formula & space group & case & functional & outward displacement from the bulk site (normal to the vicinal surface) [Å] & mean change in its bond lengths from the bulk [%] & centre of its occupied d states (relative to the Fermi level) [eV] & atomic magnetic moment [μB] \\
\hline
Ni & Fm-3m & B step (close-packed, with a triangular microfacet) on the (111) surface, unreconstructed, one layer high, from the vicinal (553) surface with terraces 9.2 Å wide, for the Ni atom with 7 neighbours within 2.94 Å & PBEsol & -0.10 & -1.9 & -1.69 & 0.74 \\